{"compound": "ZnSnSbAs", "space_group": "R3m", "system": "hole-type charge carriers", "method": "HSE06 + SOC", "600 K Seebeck coefficient when doped to 1e+18 carriers per cubic centimeter [μV/K]": 27, "600 K Seebeck coefficient when doped to 1e+19 carriers per cubic centimeter [μV/K]": 219, "600 K Seebeck coefficient when doped to 1e+20 carriers per cubic centimeter [μV/K]": 128}